Computed values

Crystal, Symmetry, Case, Functional, Remark, Result
IrPd₂Sn₄, R3̄m, -, r2SCAN, -, field gradient Vzz (Ir) -18.9 ×10²¹ V/m²; field gradient's asymmetry (Ir) 0.00; quadrupole coupling size (Ir) 372 MHz; highest NQR line (Ir) 186 MHz
Tl3PmBi2S6, C2/m, -, HSE06, 4f levels left out, calculated band gap with spin-orbit coupling 1.21 eV; calculated least direct gap with spin-orbit coupling 1.59 eV
Ti₂CrAl, P4/mmm, -, r2SCAN + SOC, -, magnetic anisotropy constant -0.0019 MJ/m³; magnetic anisotropy energy -0.0007 meV per magnetic atom
Ti2AuAl, P4/mmm, -, r2SCAN, -, quadrupole coupling size (Au) 362 MHz; highest NQR line (Au) 181 MHz
Ti6PtBi2, P-62m, -, r2SCAN, -, field gradient Vzz (Pt) 24.1 ×10²¹ V/m²; field gradient's asymmetry (Pt) 0.07
Ca₄N₂S, Cmcm, -, HSE06 + SOC, -, "undoped conductivity over relaxation time (a, 900 K) 6.4e-05 ×10¹⁸ per Ω m s; undoped conductivity over relaxation time (b, 900 K) 4.3e-05 ×10¹⁸ per Ω m s; undoped conductivity over relaxation time (c, 900 K) 3.3e-05 ×10¹⁸ per Ω m s"
Bi₁₀Mo₃O₂₄, C2, hole carriers, r2SCAN + SOC, "The holes are so heavy that they may hop rather than move in bands, which the calculation assumes", highest power factor over relaxation time (300 K) 5.1 ×10¹⁰ W/(m K² s); highest power factor over relaxation time (600 K) 6.6 ×10¹⁰ W/(m K² s); highest power factor over relaxation time (900 K) 7.8 ×10¹⁰ W/(m K² s)
AgCuIn2Se4, I-42m, -, HSE06 + SOC, -, undoped Seebeck coefficient with scattering by density of states (300 K) -976 μV/K; undoped Seebeck coefficient with scattering by density of states (600 K) -478 μV/K; undoped Seebeck coefficient with scattering by density of states (900 K) -308 μV/K
Ba2HfIrO6, Fm-3m, -, r2SCAN, -, states at Fermi level with spin-orbit coupling 0.21 per eV per atom
La6RuIr, R-3, 193Ir Mössbauer spectrum, r2SCAN, -, quadrupole splitting (Ir) 0.10 mm/s; field gradient Vzz (Ir) 0.64 ×10²¹ V/m²; field gradient's asymmetry (Ir) 0.00
Li₂IrO₃, P1̄, -, r2SCAN, -, energy above hull 0.0 meV/atom; cohesive energy 4.69 eV/atom; density 7.91 g/cm³; formation energy with spin-orbit coupling -1.572 eV/atom
LiBaAgGeS4, I-4, -, r2SCAN, -, rms displacement along one axis at 0 K (Li) 0.097 Å; rms displacement along one axis at 0 K (Ag) 0.055 Å; rms displacement along one axis at 0 K (Ba) 0.041 Å; rms displacement along one axis at 0 K (Ge) 0.041 Å; rms displacement along one axis at 0 K (S) 0.055 Å
Ag(111)/Mo₂C(101) interface, -, -, r2SCAN+rVV10, -, work of separation 2.30 J/m²; work of adhesion (at most twice the metal's surface energy) 2.30 J/m²; contact angle 31 degrees
YCo4Sn4Ge2, I-42m, -, r2SCAN + SOC, -, magnetic anisotropy constant 0.050 MJ/m³; magnetic anisotropy energy 0.015 meV per magnetic atom
MnPd₃Ga₂, P4/mmm, -, r2SCAN + SOC, -, "orbital moments (spins along c, Mn) 0.013 μB; orbital moments (spins along a, Mn) 0.013 μB"
Tl₂(IO₃)₃, P1̄, "substitutional Cl impurity at the O site (ClO), 2i Wyckoff site with reduced coordinates (0.41, 0.2, 0.41)", DD-RSH-CAM, -, transition level above valence band (+1/-1) 2.61 eV; transition level below conduction band (+1/-1) 1.24 eV
Pm-3m SrTiO3(110) on R-3m Bi2Te3(0001), -, -, r2SCAN+rVV10 with HSE06 band edges, -, valence offset (film less substrate) -1.95 eV; conduction offset (film less substrate) 1.30 eV
MnTaS₄, C2/m, -, r2SCAN + SOC, -, "orbital moments (spins along [1 0 −0.39], Ta) -0.016 μB"
V₂FeB₂, P4/mbm, -, r2SCAN + SOC, -, magnetic anisotropy constant -0.29 MJ/m³; magnetic anisotropy energy -0.085 meV per magnetic atom
film of a-Sc₀.₉Mg₀.₁O₁.₂₄N₀.₁₄ on GaP, -, -, r2SCAN, a learned potential made the glass; this method failed its lab check, insulator density 3.594 g/cm³; insulator's optical permittivity 4.354
Cs₂TcBr₆, Fm3̄m, -, r2SCAN + SOC, -, "orbital moments (spins along c, Tc) 0.031 μB; orbital moments (spins along c, Br) 0.003 μB; orbital moments (spins along a, Tc) 0.031 μB; orbital moments (spins along a, Br) 0.003 μB"
RbLaW₂O₈, C2/m, "substitutional Nb impurity at the W site (NbW), Wyckoff site 4h, x = 0, y = 0.34, z = 0.5, growth conditions giving the lowest defect formation energy", r2SCAN with HSE06 band edges, -, formation energy with Fermi level in mid gap 0.42 eV
La₂IrPdGe₄, Amm2, Ir-193 Moessbauer spectrometry, r2SCAN, -, quadrupole splitting (Ir) 0.70 mm/s; field gradient Vzz (Ir) 4.23 ×10²¹ V/m²; field gradient's asymmetry (Ir) 0.69
ordered BaHf₀.₅Ti₀.₅O₃, P4mm, "substitutional Fe impurity at the Hf site (FeHf), Δμ at the growth limit of lowest defect ΔHf", r2SCAN with HSE06 band edges, -, formation energy with Fermi level at valence band top (charge +2) -1.24 eV; formation energy with Fermi level at valence band top (charge +1) -0.55 eV; formation energy with Fermi level at valence band top (charge 0) 0.76 eV; formation energy with Fermi level at valence band top (charge -1) 2.13 eV; formation energy with Fermi level at valence band top (charge -2) 5.26 eV